r2SCAN run on monoclinic KPb5AlO12 in No. 12 finished: shear modulus = 32 GPa, Young's modulus = 83 GPa
r2SCAN run on ReTc3O in P-3m1, (0001) surface finished: surface energy = 0.04 J/m²
r2SCAN run on Ta5CN4 in P-6m2 finished: bulk modulus = 346 GPa
the study of doping limits (r2SCAN+rVV10, against HSE06's band edges) run on trigonal In4ZrSe6 in No. 164 finished: p-type doping limit above the valence-band top = 0.09 eV, n-type doping limit below the conduction-band bottom = -0.47 eV
HSE06 run on hexagonal InAlO3 in No. 186 finished: theoretical least direct gap = 4.27 eV, theoretical band gap with spin-orbit coupling = 3.98 eV
r2SCAN run on orthorhombic AlIr2O6 in No. 60 finished: density = 9.38 g/cm³, energy above competing phases = 118 meV/atom, cohesive energy = 5.34 eV/atom, states at Fermi level = 0.38 per eV per atom
r2SCAN+U+rVV10 run on rhombohedral MnSeO4 in No. 148 finished: theoretical least direct gap = 2.69 eV, theoretical band gap with spin-orbit coupling = 2.65 eV
r2SCAN run on trigonal Ca2C3H3IBr3 in No. 147 finished: net moment = 0.00 μB per atom
r2SCAN+rVV10 run on Rb2CuVSe4 in Fddd finished: mean surface energy of the equilibrium shape = 0.31 J/m², share of the equilibrium shape on its main form of face = 45 %, flatness of the equilibrium shape = 1.23, elongation of the equilibrium shape = 2.39, sphericity of the equilibrium shape = 0.82, formation energy of a 5 nm particle = -0.985 eV per atom
r2SCAN run on triclinic Sc23SnSe24S24 in No. 1 finished: energy of formation = -1.64 eV per atom
r2SCAN+U run on triclinic Y7AlW8O32 in No. 1 finished: density = 7.28 g/cm³, energy above competing phases = 94 meV/atom
r2SCAN run on rhombohedral Co3Rh2Pd4 in No. 166 finished: energy of formation = 0.01 eV per atom